Computed values

[DFT-r2SCAN] NaScGe2O6 (C2/c), (001) surface, 10.7 Å film: surface energy = 1.3 J m-2